First-principles data

Q: What does DFT (r2SCAN) give for Ti₇C₅As₄ in R3̄m?
A: The V/N is 14.2 Å3/atom.

Q: What does DFT (r2SCAN) give for Ni18SiSb17 in P-62m?
A: The modulus of rigidity is 57 GPa and the Young's modulus is 148 GPa.

Task: estimate the DFT (r2SCAN) result for a (0001)-oriented Ni₅Ge₂Bi surface in P6₃/mmc.
Answer: r2SCAN molecular adsorption energy of H₂ -0.64 eV

Task: estimate the DFT (r2SCAN) result for a neutral missing O atom (v_O) in Hf₃GeO₂(AsO₄)₄ in Cm.
Answer: change in net magnetic moment per vacancy 0.00 μB

Q: What does DFT (r2SCAN) give for a neutral missing N atom (v_N) in Hf₃N₄ in C2/m (μ_N at the N-rich limit)?
A: The E_f is 3.27 eV.

Q: What does DFT (r2SCAN) give for KHf₂V₃O₁₂ in R3̄c?
A: The compression modulus is 93 GPa.

Q: What does hybrid DFT (HSE06) give for V₅O₆ in C2/m?
A: The maximum magnetic moment on an individual atom is 1.99 μB, the saturation magnetisation μ_0M_s is 0.00 T and the FM stabilisation energy against the most favourable competing order is -199 meV per magnetic atom.

Task: estimate the the study of a defect (r²SCAN, against HSE06's band edges) result for As at the Se position (As_Se) in Zn₂Al₂Se₅ in C2.
Answer: formation energy of the defect with the Fermi level at mid-gap, under growth conditions that favour it 1.06 eV

Q: What does HSEsol give for Ba2O(O2) in I41/amd?
A: The computed E_g (direct) is 3.42 eV, the computed band gap with SOC is 3.38 eV and the ρ_calc is 6.04 g/cm³.

Task: estimate the DFT (r2SCAN) result for CuW2N3 in P-3m1.
Answer: net spin moment 0.00 Bohr magnetons per atom

Task: estimate the DFT (r2SCAN) result for ThSiC₂ in I4̄2d.
Answer: net spin moment 0.00 Bohr magnetons per atom

Task: estimate the DFT (r2SCAN) result for a (203)-oriented ZrSiO surface in P4/nmm.
Answer: E_vac − E_F 4.32 eV